Computed values

learned potential, on a structure that it relaxed and DFT didn't gives the (111) surface of TiCo2Ni (P4/mmm) an adsorption energy of atomic hydrogen with the structure optimized and evaluated by a machine-learning potential of -0.77 eV, an adsorption energy of atomic nitrogen with the structure optimized and evaluated by a machine-learning potential of -0.74 eV and an adsorption energy of H relative to that of N from a machine-learned potential (structures relaxed with the same potential) of -0.03 eV.
learned potential, on a structure that it relaxed and DFT didn't predicts that a (010) slab of NdRhIn2 (Cmcm, orthorhombic) has an adsorption energy of atomic hydrogen with the structure optimized and evaluated by a machine-learning potential of -0.22 eV, a CH3 adsorption energy from relaxation with a machine-learned potential of 0.57 eV and a MLP-predicted E_ad of H minus that of CH3 on the MLP-relaxed structure of -0.79 eV.
PET-MAD, on a structure that it relaxed and DFT didn't gives the (110) surface of PaAu2Sn (Fm-3m) an adsorption energy of atomic hydrogen with the structure optimized and evaluated by a machine-learning potential of -0.12 eV.
PET-MAD, on a structure that it relaxed and DFT didn't predicts that a (11-21) slab of β-Pd2As has an adsorption energy of atomic hydrogen with the structure optimized and evaluated by a machine-learning potential of -0.29 eV, an adsorption energy of atomic sulfur with the structure optimized and evaluated by a machine-learning potential of -0.66 eV and an adsorption energy of H relative to that of S from a machine-learned potential (structures relaxed with the same potential) of 0.37 eV.
PET-MAD, on a structure that it relaxed and DFT didn't gives a (0001) slab of Ir2ZnB (P6_3/mmc, hexagonal) an adsorption energy of atomic hydrogen with the structure optimized and evaluated by a machine-learning potential of -0.58 eV, an adsorption energy of atomic sulfur with the structure optimized and evaluated by a machine-learning potential of -1.93 eV and an adsorption energy of H relative to that of S from a machine-learned potential (structures relaxed with the same potential) of 1.35 eV.
PET-MAD, on a structure that it relaxed and DFT didn't predicts that a (110) slab of Nb5Sb4 (I4/m, tetragonal) has an adsorption energy of atomic hydrogen with the structure optimized and evaluated by a machine-learning potential of -0.03 eV.
learned potential, on a structure that it relaxed and DFT didn't predicts that a (010) slab of IrGa3 (Cmcm, orthorhombic) has an adsorption energy of atomic hydrogen with the structure optimized and evaluated by a machine-learning potential of -0.31 eV, an adsorption energy of atomic oxygen with the structure optimized and evaluated by a machine-learning potential of -0.85 eV and an adsorption energy of H relative to that of O from a machine-learned potential (structures relaxed with the same potential) of 0.54 eV.
learned potential, on a structure that it relaxed and DFT didn't predicts that the (001) surface of ZrFe2Si2 (I4/mmm) has an adsorption energy of atomic hydrogen with the structure optimized and evaluated by a machine-learning potential of -0.68 eV, an adsorption energy of atomic nitrogen with the structure optimized and evaluated by a machine-learning potential of -1.16 eV and an adsorption energy of H relative to that of N from a machine-learned potential (structures relaxed with the same potential) of 0.48 eV.
PET-MAD, on a structure that it relaxed and DFT didn't predicts that the (10-10) surface of PtPb3 (P63/mcm) has an adsorption energy of atomic hydrogen with the structure optimized and evaluated by a machine-learning potential of 0.15 eV.
learned potential, on a structure that it relaxed and DFT didn't gives a (001) slab of LaPdSi2 (Cmcm, orthorhombic) an adsorption energy of atomic hydrogen with the structure optimized and evaluated by a machine-learning potential of -0.47 eV and a CH3 adsorption energy from relaxation with a machine-learned potential of 0.22 eV.
PET-MAD, on a structure that it relaxed and DFT didn't gives a (11-20) slab of Ni5Zn3Ge2 (R-3m, rhombohedral) an adsorption energy of atomic hydrogen with the structure optimized and evaluated by a machine-learning potential of -0.57 eV, a CH3 adsorption energy from relaxation with a machine-learned potential of 0.70 eV and a MLP-predicted E_ad of H minus that of CH3 on the MLP-relaxed structure of -1.26 eV.
PET-MAD, on a structure that it relaxed and DFT didn't gives the (010) surface of Ba3NiCu2 (Cmcm) an adsorption energy of atomic hydrogen with the structure optimized and evaluated by a machine-learning potential of -0.79 eV, an adsorption energy of atomic nitrogen with the structure optimized and evaluated by a machine-learning potential of -0.84 eV and an adsorption energy of H relative to that of N from a machine-learned potential (structures relaxed with the same potential) of 0.05 eV.